According to rev-vdW-DF2, the reaction Zn(C2H5)* + H* → Zn* + C2H6* on Rh(111) (remark: this method puts whole depositions too far uphill) has a reaction energy (each species adsorbed separately) of -0.15 eV.
At the rev-vdW-DF2//r2SCAN+rVV10 level, the reaction O-H* + HfCl4 → O-HfCl3* + HCl at a full inhibitor layer of butylphosphonic acid (bound by BuPO3H2 + OH* → PC4H10O3* + H2O; 3.4 per nm²), less one molecule per cell, on amorphous TiO2 with 4.1 OH per nm² (1.46 nm² cell) (remark: not checked against measurements; one patch of a glass that a learned potential made; the reference layer relaxed to a lower form) shows a reaction energy (from the separated reactants to the separated products) of 1.20 eV.
According to RPBE//rev-vdW-DF2, the reaction Mo(N(CH3)2)4* → Mo(N(CH3)2)3* + N(CH3)2* on Si-terminated hexagonal MoSi2(10-11) (remark: this method puts whole depositions too far uphill) has a reaction energy (each species adsorbed separately) of -1.63 eV.
According to optB88-vdW//rev-vdW-DF2, the CH3C(CH2)(CH3)NH2* fragmentation step giving CH3C(CH2)CH3* + NH2* on a TiN(100) slab with an N/Ti mixed termination (remark: not checked against measurements) has a reaction energy (each species adsorbed separately) of 0.06 eV.
At the r2SCAN+rVV10//rev-vdW-DF2 level, the reaction chain-C6* → CCCC* + C2* on Si-terminated IrSi(011) (axes b < a < c) (chain-C6: a chain of bare carbon atoms) (remark: not checked against measurements) shows a reaction energy (each species adsorbed separately) of 0.42 eV.
According to r2SCAN+rVV10//rev-vdW-DF2, the elementary step AlH(CH3)2Cl* + Rh(CO)2* → Rh(CH3)(CO)2* + AlH(CH3)Cl* on Al/Rh-terminated RhAl(110) (remark: this method puts whole depositions too far uphill; a bond is so stretched that an adsorbate may be little more than its pieces) has a reaction energy (each species adsorbed separately) of 0.30 eV.
At the r2SCAN+rVV10 level, the reaction OH* + BuSH → SBu* + H2O (BuSH = butanethiol) on β-Si3N4(0001) with surface group densities of 6.0 nm⁻² (OH) and 6.0 nm⁻² (NH) (1.50 nm² periodic slab model) (remark: not checked against measurements; the slab has a lower form) shows a reaction energy (from the separated reactants to the adsorbed products) of 0.31 eV, a reaction energy (from the separated reactants to the separated products) of 0.80 eV, a reaction energy (from the separated reactants to the separated products, with the surface annealed) of 0.40 eV and a desorption energy of the gaseous product of 0.49 eV.
According to optB88-vdW//rev-vdW-DF2, *BH2Cl → *BH2 + *Cl over Ni(111) (remark: not checked against measurements) has a reaction energy (each species adsorbed separately) of -0.35 eV.
According to r2SCAN+rVV10, the reaction Si-F + HF → Si-F + HF of one molecule with one Si-F bond in fluorosilicate glass (SiOF) with 7% F (modelled as Si36F8O68) (at one 1.58 Å bond picked for a low transition state, with the attacked Si bonded to F at 1.58, O at 1.60, O at 1.61 and O at 1.61 Å, and the leaving F to Si at 1.58 Å, the 2nd of 2 such) (remark: this method missed its lab check on reaction energies; the glass is a bond-switching model; an exchange, so it measures only a rearrangement of the glass) has a reaction energy (from the free gas and the empty glass, with the by-product removed to the gas, negative if favourable) of 0.00 eV.
According to rev-vdW-DF2//r2SCAN+rVV10, the ligand transfer F* + Hacac → acac* + HF, which hands acac to a top Al atom (originally bonded to 6 F) on α-AlF3(01-12), six-coordinated site (in-plane supercell area: 1.92 nm2) (remark: not checked against measurements; the product has a lower form) has a reaction energy (from the separated reactants to the separated products) of -0.54 eV and a desorption energy of the gaseous product of 1.44 eV.
According to RPBE//r2SCAN+rVV10, the etch step F2(g) → F (near the surface, with no covalent bond to it) + F (on the site's own Si), with none of the surface's bonds parted, where F isn't free, but shares its unpaired electron with O, 2.1 Å away (the first reaction of F2 near the Si-O back bond of (*O)3SiF) on hydroxylated α-cristobalite SiO2(101) with 4.9 single silanols per nm² (in-plane supercell area: 1.63 nm2) (remark: not checked against measurements; its electronic state is in doubt) has a reaction energy (from the separated reactants to the product) of 0.90 eV.
According to r2SCAN+rVV10, the reaction Ru(dmbd)(CO)3 → Ru(CO)3* + dmbd* (Ru(dmbd)(CO)3 = tricarbonyl(2,3-dimethylbutadiene)ruthenium) on Mo(110) (clean surface) (1.12 nm² periodic slab model) (remark: not checked against measurements) has a reaction energy (from the separated reactants to the adsorbed products, with the surface annealed) of -6.16 eV.
According to optB88-vdW//rev-vdW-DF2, COH(ads) → CO(ads) + H(ads) on Si-terminated PtSi(011) (axes b < a < c) (remark: not checked against measurements; the surface itself rearranges) has a reaction energy (each species adsorbed separately) of -1.13 eV.
At the rev-vdW-DF2//r2SCAN+rVV10 level, the reaction SiH2Cl* → SiH2* + Cl* (decomposition of an adsorbed fragment; the group's Cl moves to a surface Si atom that is three or more bonds from its site, and its Si atom bonds to a surface Si atom that is two bonds from its site) at the two atoms of one dimer (Ge-SiH2Cl and Ge-Cl) on otherwise bare Si(001)-(2×1) (2.36 nm² simulation cell) (remark: not checked against measurements; a state with two lone dangling bonds may have a lower, spin-polarized form) shows a reaction energy of -0.39 eV.
According to r2SCAN+rVV10, the reaction TiI4 → TiI3* + I* (opening one of the surface's Si-Si bonds) on H-passivated Si(100)-2×1 with each dimer atom bonded to one H (1.18 nm² periodic slab model) (remark: not checked against measurements) has a reaction energy (from the separated reactants to the adsorbed products) of 0.58 eV.
At the rev-vdW-DF2 level, the formation of SiBr2CH3* and an adsorbed bromine atom from SiBr3CH3* on silicon-terminated C49-type TiSi2(021) (Miller indices for a < c < b) (remark: not checked against measurements) shows a reaction energy (each species adsorbed separately) of -1.26 eV.